Calculated properties

Crystal, Symmetry, Case, Functional, Remark, Result, expt.
Ca2SeTe, R-3m, -2% biaxial strain in the (10-10) plane, PBE, -, cell length c 21.05 angstrom; calculated density 4.139 g/cm³; average nearest-neighbor distance 3.019 angstrom; shortest Ca–neighbor distance in the first coordination shell 2.983 angstrom; d_max from Ca to its first coordination shell 3.148 angstrom; strain perpendicular to the (101̄0) plane 1.404 %, -
MgZnO2, Pmc21, +1% uniaxial strain along [100], r²SCAN+D3(BJ)-ATM, -, direction-averaged optical dielectric constant 3.394; n∞ (orientational average) 1.842, -
orthorhombic BN, Fmm2, at 3 GPa, GFN1-xTB (tight binding), -, frequency of the lowest Γ-point optical mode (negative values denote imaginary frequencies) 621.5 cm-1, -
Pt3Ni4, C2/m, no spin, r²SCAN, -, calculated Eg 0.0 eV, -
Ta2NbN3, P-6, +0.5% biaxial strain in the (10-10) plane, LDA, doubtful, density of electronic states g(E) within roughly 0.2 eV on either side of the Fermi level 0.110 states/eV per atom, -
V2SnPbH2, Pmm2, -, PW91, -, density of electronic states g(E) within roughly 0.2 eV on either side of the Fermi level 0.807 states/eV per atom; degree of spin polarisation around EF 32.87 %; maximum atom-resolved spin moment 1.182 μ_B, -
NbTaSiGe, Pmm2, at 10 GPa, BLYP, -, density of electronic states g(E) within roughly 0.2 eV on either side of the Fermi level 0.370 states/eV per atom, -
tetragonal LaYAl₂O₆, I4̄2m, -, SevenNet-l3i5 (machine-learned potential), without LO-TO splitting, ω_max(Γ) 722 cm-1, -
MoFe2Al, I4/mmm, -, r²SCAN, -, volume 13 Å^3/atom, -
monoclinic InGa₅N₆, Cm, +3% biaxial strain in the (001) plane, PBEsol, -, volume 12 Å^3/atom, -
nantokite (CuCl), -, -, PBE, -, unit-cell edge length a 5.426 angstrom; calculated density 4.116 g/cm³; average nearest-neighbor distance 2.349 angstrom; shortest Cl–neighbor distance in the first coordination shell 2.349 angstrom; d_max from Cl to its first coordination shell 2.349 angstrom, "a = 5.41 Å (cF8), density = 4.138 g/cm³ (nantokite, calculated from X-ray cell)"
GeSnS₂Se₂, -, "two-dimensional crystal, +2.4% uniaxial strain along a shortest lattice vector", PBEsol, -, ionization potential 6.1 eV, -